DFT results

extra Ca atom in organosilicate glass (SiCOH) with one methyl group to three Si, charge +1, mean over cells' lowest sites
functional: r2SCAN
remark: this method missed its lab check; the glass is a bond-switching model
shortest interatomic distance from Ca: 2.18 Å

bare Cu(111), inhibitor layer of 1,3-dimethylimidazol-2-ylidene (bound by IMe → C5H7N2* + ½ H2), 1.48 nm² cell
functional: optB88-vdW//r2SCAN+rVV10
remark: r2SCAN+rVV10 missed its lab check on layers' densities and losses
reaction energy per molecule for raising the grafting density from 0 to 0.7 nm⁻²: -1.02 eV
reaction energy per molecule for raising the grafting density from 0.7 to 1.3 nm⁻²: -0.97 eV
reaction energy per molecule for raising the grafting density from 1.3 to 2 nm⁻²: -0.89 eV
reaction energy per molecule for raising the grafting density from 2 to 2.7 nm⁻²: -0.81 eV
reaction energy per molecule for raising the grafting density from 2.7 to 3.4 nm⁻²: -0.37 eV
reaction energy per molecule for raising the grafting density from 3.4 to 4 nm⁻²: -0.11 eV

amorphous SiOCN network in which 11% of the atoms are hydrogen (simulation cell Si40O40N18C10H14), reaction Si-O + HF → Si-F + H-O of one molecule with one Si-O bond, at one 1.63 Å bond picked as typical, with the attacked Si bonded to 2 O, 1 N and 1 C, and the leaving O to 2 Si at an angle of 126° to the bond, before the molecule comes
functional: r2SCAN+rVV10
remark: the glass is a bond-switching model
net Bader charge of the silicon atom under attack: 3.05 e
atoms-in-molecules (AIM) net charge of the leaving oxygen: -1.64 e

gaseous CrO2I2, name: diiododioxochromium
functional: ωB97M-V without VV10//ωB97X-D3(BJ)
permanent electric dipole moment: 1.31 D

amorphous InGaZnO4, Zn atom (bonded to 4 O; 3.84 Å from the defect) at an O vacancy holding one H (charge -1; as H on metal; the missing O was bonded to 1 Ga and 3 Zn; nearest metals Zn at 1.8 Å, Zn at 1.9 Å, Zn at 2.0 Å, Ga at 3.0 Å and In at 3.3 Å)
functional: HSE06 on r2SCAN geometries
remark: such values missed their lab check; a learned potential made the glass; it may ionize in a larger cell; metals trap two of the electrons, and in HSE06 such forms are almost never as stable as charge +1
⁶⁷Zn quadrupole coupling constant (C_Q): -16.3 MHz

hydrogen-modified NiSi(010) (initially bare, 3.5 adsorbed H/nm², Pnma indexing with b as the smallest lattice constant), reaction H(g) → H(surface), 1.13 nm² cell
functional: RPBE//r2SCAN+rVV10
remark: not checked against measurements; the starting surface has a lower form
average reaction energy from zero to this coverage: -2.73 eV

β-Ga2O3 (C2/m) with substitutional Nb_Ga at a concentration of 3.2×10²¹ cm⁻³ (8.33% of Ga sites), periodic array of neutral dopants, site beside 6 O, at the undoped r2SCAN lattice, site symmetry m
functional: r2SCAN
remark: not checked against measurements
average linear lattice strain if the cell were allowed to relax: 0.976 %
lattice strain along a if the cell were freed: 0.800 %
lattice strain along b if the cell were freed: 1.395 %
lattice strain normal to a and b if the cell were freed: 0.732 %
dopant-induced linear strain normalized to dopant density: 3.08 Å^3
calculated energy gap change attributable purely to doping-induced lattice strain: -0.230 eV

(101) face of α-cristobalite (SiO2) bearing 4.9 single silanols (≡Si–OH) per square nanometre, reaction O-H* + AlHMe2 → O-AlMe2* + H2 (first ligand exchange), 1.63 nm² cell
functional: r2SCAN+rVV10
H-H distance at the transition state (a bond that the reaction forms): 1.19 Å
TS bond length of the new Al-O bond: 1.89 Å
TS bond length of the scissile O-H bond: 1.13 Å
TS bond length of the scissile Al-H bond: 1.73 Å
lower bound on the imaginary frequency of the transition state: 946 1/cm